DFT results

MgZn2Se3 (space group P3m1) / BEEF-vdW / lowest optical phonon at the zone centre (negative if imaginary) 49.62 cm⁻¹
TlHSiF6 (space group P1) / PBEsol / lowest optical phonon at the zone centre (negative if imaginary) 39.46 cm⁻¹ / mean electronic relative permittivity 2.068 / long-wavelength refractive index (mean over directions) 1.438
GaB2NSb2 (space group No. 156) / PET-MAD-S 1.6 (machine-learned potential) / lowest optical phonon at the zone centre (negative if imaginary) 76.01 cm⁻¹
Sr6AlFeO2 (space group Fm-3m), -0.5% uniaxial strain along [111] / r2SCAN (remark: doubtful: the cell isn't fully relaxed) / lowest optical phonon at the zone centre (negative if imaginary) -113.1 cm⁻¹
ordered Hg0.8Zn0.2S (space group No. 119), -0.5% uniaxial strain along [100] / PET-OMAD-S (machine-learned potential) / lowest optical phonon at the zone centre (negative if imaginary) 14.58 cm⁻¹
Li5H4F (space group No. 12) / PBEsol / lowest optical phonon at the zone centre (negative if imaginary) 231.0 cm⁻¹
Y3CuN (space group No. 221) / HSE06 / lowest optical phonon at the zone centre (negative if imaginary) 64.11 cm⁻¹
SbB4P3As2 (space group No. 160), at 6 GPa / r2SCAN / lowest optical phonon at the zone centre (negative if imaginary) 44.27 cm⁻¹
SrCuAgPbSSe3 (space group P1) / MACE-MPA-0 (machine-learned potential) / lowest optical phonon at the zone centre (negative if imaginary) 41.14 cm⁻¹
rock salt titanium carbide (space group No. 225), +1% uniaxial strain along [110] / LDA / lowest optical phonon at the zone centre (negative if imaginary) 536.2 cm⁻¹
Ga2SiSe (space group No. 122) / PBEsol / lowest optical phonon at the zone centre (negative if imaginary) 66.04 cm⁻¹ / mean lattice thermal conductivity at 300 K 11.38 W/(m K) / lattice thermal conductivity across the c axis at 300 K 11.83 W/(m K) / lattice thermal conductivity along the c axis at 300 K 10.48 W/(m K) / mean lattice thermal conductivity at 300 K with a single isotope of each element 11.78 W/(m K)
ordered Mg0.25Hg0.25Zn0.5O (space group No. 25) / PBEsol / lowest optical phonon at the zone centre (negative if imaginary) 32.11 cm⁻¹
YSH (space group No. 194) / PET-OMat-S (machine-learned potential) / lowest optical phonon at the zone centre (negative if imaginary) 120.4 cm⁻¹
CdZn3SeTe3 (space group Amm2), +0.5% biaxial strain in the (010) plane / r2SCAN / lowest optical phonon at the zone centre (negative if imaginary) 39.66 cm⁻¹ / mean electronic relative permittivity 7.515 / long-wavelength refractive index (mean over directions) 2.741
MgCdZn5Se7 (space group R3m) / HSE06 / lowest optical phonon at the zone centre (negative if imaginary) 24.67 cm⁻¹
ordered Hf0.5Zr0.5O2 (space group No. 14) / r2SCAN / lowest optical phonon at the zone centre (negative if imaginary) 93.42 cm⁻¹ / mean lattice thermal conductivity at 300 K 15.32 W/(m K) / mean lattice thermal conductivity at 300 K with a single isotope of each element 15.45 W/(m K)
Al6GaN3As4 (space group No. 160) / PET-MAD-S 1.6 (machine-learned potential) / lowest optical phonon at the zone centre (negative if imaginary) 46.23 cm⁻¹
Zn6Se2TeS3 (space group No. 1) / r2SCAN / lowest optical phonon at the zone centre (negative if imaginary) 59.46 cm⁻¹ / mean electronic relative permittivity 6.209 / long-wavelength refractive index (mean over directions) 2.492
VHfSi2O7 (space group No. 5), at 1.5 GPa / PBEsol / lowest optical phonon at the zone centre (negative if imaginary) 121.2 cm⁻¹
PbInO3 (space group No. 162) / r2SCAN / lowest optical phonon at the zone centre (negative if imaginary) 35.00 cm⁻¹
Al7AuSr2 (space group No. 115) / MACE-MPA-0 (machine-learned potential) / lowest optical phonon at the zone centre (negative if imaginary) 26.98 cm⁻¹
TaHfSi2C4 (space group No. 156) / HSE06 / lowest optical phonon at the zone centre (negative if imaginary) 57.44 cm⁻¹
PbSn3Cs4Sb4 (space group No. 156), -0.8% biaxial strain in the (10-10) plane / PBEsol / lowest optical phonon at the zone centre (negative if imaginary) 31.02 cm⁻¹
InSc2YN4 (space group No. 123) / MACE-MPA-0 (machine-learned potential) / lowest optical phonon at the zone centre (negative if imaginary) 91.08 cm⁻¹